## hydroxylated w-ZnO(0001) with a bridging OH coverage of 5.6 nm⁻², Sn atom (in C2H7O3Sn; bonded to 3 O, and to 2 O of the surface) of the adsorbed product of the step O-Sn(OMe)3* + H2O → O-Sn(OH)(OMe)2* + MeOH (earlier: Sn(OMe)4 monomer binds at O-H and loses OMe as MeOH), adsorption density 0.92 nm⁻²
r2SCAN ΔSCF on r2SCAN+rVV10 geometries results
remark: not checked against measurements; the slab has an unscreened polarization field; the product may have lower forms
core-level Sn 3d5/2 binding-energy shift (relative to Sn bonded to 4 O in gaseous Sn(OMe)4): -3.11 eV
initial-state part of the Sn 3d5/2 shift (relative to Sn bonded to 4 O in gaseous Sn(OMe)4): -1.90 eV
final-state (screening) part of the Sn 3d5/2 shift (relative to Sn bonded to 4 O in gaseous Sn(OMe)4): -1.21 eV

## wurtzite AlN (space group P6_3mc), Al on the N site, spin state with total moment 2 μB for defect charge +2 and 3 μB for defect charge +1
r2SCAN meta-GGA results
remark: such values missed their lab check
lattice relaxation energy in charge state +2, starting from the relaxed structure of charge state +1: 1.01 eV
Huang–Rhys factor for lattice relaxation after the charge-state change +1 → +2, evaluated in charge state +2: 27
effective phonon energy ħΩ in charge state +2, along the +2/+1 configuration coordinate: 32 meV
lattice relaxation energy in charge state +1, starting from the relaxed structure of charge state +2: 1.28 eV
Huang–Rhys factor for lattice relaxation after the charge-state change +2 → +1, evaluated in charge state +1: 39
effective phonon energy ħΩ in charge state +1, along the +2/+1 configuration coordinate: 29 meV

## reaction HfCp2* → Hf(cyclo[CCHCHCHCH])(Cp)* + H* on Hf/N-terminated HfN(100)
optB88-vdW//rev-vdW-DF2 results
remark: the same calculation in rev-vdW-DF2 missed its lab check
forward barrier Ea,fwd, referenced to the adsorbed reactant: 0.85 eV

## α-Al2O3 (space group R-3c), pair made of a Si dopant on an Al site and H in an interstitial position, spin state with total moment 0 μB for defect charge 0 and 1 μB for defect charge -1
DD-r2SCAN results
remark: such values missed their lab check
classical (Franck-Condon) emission energy for radiative electron capture at charge 0: 0.67 eV
vertical photoionisation energy for electron release from charge state -1: 4.57 eV
vertical emission energy for radiative capture of a hole by the defect in charge state -1: 5.58 eV
optical ionization energy (vertical) for hole detrapping from charge 0: 9.47 eV

## the gas-phase protolysis SiBr(NH2)3 + NH3 → Si(NH2)4 + HBr
transition-state theory with Eckart tunneling on CCSD(T)//ωB97X-D3(BJ) results
remark: the same calculation in ωB97M-V missed its lab check on rates; its basis overbinds saddles with such heavy atoms, so the barrier is probably too low
log10 rate constant (cm3 molecule-1 s-1, 100 °C, high-P limit): -21.9
log10 rate constant (cm3 molecule-1 s-1, 200 °C, high-P limit): -20.2
log10 rate constant (cm3 molecule-1 s-1, 300 °C, high-P limit): -19.1
log10 rate constant (cm3 molecule-1 s-1, 400 °C, high-P limit): -18.3

## free-standing (100) slab of antipolar orthorhombic (Pbca) HfO2 with 6 cation layers, Miller indices referred to a 10.0 × 5.2 × 5.0 Å cell, 1 H2O adsorbed per 26 Å² surface cell on each side
r2SCAN+rVV10 results
remark: this method missed its lab check; the bare film is only metastable
reaction energy per H2O taken up by the bare film (negative if exothermic): -2.132 eV

## amorphous In-Ga-Zn oxide (In:Ga:Zn = 2:1:3), O atom (neighbours Zn at 2.00 Å (which has 4 O), Zn at 2.02 Å (4 O), Zn at 2.07 Å (4 O), In at 2.12 Å (4 O); 2.32 Å from the defect) at an O vacancy (charge +2; the missing O was bonded to 2 In and 1 Zn; nearest metals Zn at 2.1 Å, In at 2.4 Å, In at 2.8 Å, Zn at 3.1 Å and Zn at 3.1 Å)
HSE06 ΔSCF on r2SCAN geometries results
remark: not checked against measurements; a learned potential made the glass; includes a lasting rearrangement of the glass; without the cell's charged background, about 0.2 eV higher per unit of positive charge
core-electron binding energy shift ΔCEBE of O 1s from the O mean in the defect-free film: 0.57 eV

## AP-AlSe/PtSe2 with GaSe-type AlSe above PtSe2, AbC AccA stacking, stacking written from the bottom layer up, anion sites capitalized, lattice mismatch fully accommodated by strain
rev-vdW-DF2 results
remark: not checked against measurements
vacuum-aligned VBM (upper-side vacuum): -5.441 eV
conduction band minimum relative to the top vacuum level: -4.271 eV